First-principles data

Q: What does AM05 give for Na6CSe (R-3m, rhombohedral)?
A: The density of states within about 0.2 eV of the Fermi energy is 0.464 states/eV per atom.